Calculated properties

| Compound | Case | Theory | Remark | Result |
|---|---|---|---|---|
| clean W(110) | reaction HfCl4 → HfCl3* + Cl* at a full inhibitor layer of aniline (bound by aniline → C6H6N* + ½ H2; 2.7 per nm²), 1.48 nm² cell | r²SCAN+rVV10 | not checked against measurements; from a constrained structure, not a true saddle; the top may be a constrained point on the way into the layer | transition-state level, with the zero of energy at the separated reactants -0.68 eV; TS energy on the inhibited surface relative to that on the uninhibited surface, each at its best site 2.34 eV |
| amorphous HfO2 with 6.7 OH per 100 Å² of surface | reaction O-H* + GaCl3 → O-GaCl2* + HCl at a full inhibitor layer of aniline (bound by aniline + OH* → C6H6N* + H2O; 4.2 per nm²), 1.19 nm² cell | r²SCAN+rVV10 | not checked against measurements; one patch of a glass that a learned potential made | transition-state level, with the zero of energy at the separated reactants 0.39 eV; energy barrier with respect to the adsorbed state 1.53 eV; TS energy on the inhibited surface relative to that on the uninhibited surface, each at its best site 1.60 eV; reaction energy from the separated reactants to the adsorbed products 0.31 eV; energy of the separated products relative to the separated reactants -0.23 eV |
| bare Ru(0001) | reaction TiBr4 → TiBr4* (between the inhibitors) at a full inhibitor layer of butanethiol (bound by BuSH → C4H9S* + ½ H2; 5.7 per nm²), less one molecule per cell,, 1.57 nm² cell | r²SCAN+rVV10 | not checked against measurements; the inhibitors move aside, over an unknown barrier; the top may be a constrained point on the way into the layer | transition-state level, with the zero of energy at the separated reactants 0.07 eV |
| amorphous SiO2 with 4.1 OH per nm² | reaction O-H* + HfCl4 → O-HfCl3* + HCl at a full inhibitor layer of phenol (bound by phenol + OH* → C6H5O* + H2O; 4.1 per nm²), less one molecule per cell,, 1.45 nm² cell | HSE06-D3(BJ)//r²SCAN+rVV10 | not checked against measurements; one patch of a glass that a learned potential made; the slab has a lower form | transition-state level, with the zero of energy at the separated reactants 0.77 eV; energy barrier with respect to the adsorbed state 1.49 eV; TS energy on the inhibited surface relative to that on the uninhibited surface, each at its best site 1.50 eV; reaction energy from the separated reactants to the adsorbed products 0.16 eV; energy of the separated products relative to the separated reactants 0.14 eV |
| clean Cu(111) | reaction [C8H17O3P]H* + RuO4 → [C8H17O3P]RuO3(OH)* at a full inhibitor layer of octylphosphonic acid (bound by OctPO3H2 → PC8H18O3* + ½ H2; 5.4 per nm²), less one molecule per cell,, 1.48 nm² cell | rev-vdW-DF2//r²SCAN+rVV10 | not checked against measurements; the reference layer relaxed to a lower form; the top may be a constrained point on the way into the layer | transition-state level, with the zero of energy at the separated reactants 0.05 eV |
| (111) face of TiN with a complete fluorine adlayer in the bulk-continuation nitrogen sites | reaction F* + MoOCl4 → Cl* + MoOFCl3, 0.93 nm² cell | r²SCAN+rVV10 | this method missed its lab check on barriers; a lower path may exist; a structure isn't fully relaxed; its electronic state is in doubt; other bonds change too; the path was followed in a higher electronic state; the saddle may be that of another motion | transition-state level, with the zero of energy at the separated reactants -0.94 eV; largest step barrier relative to a minimum on the path 0.66 eV |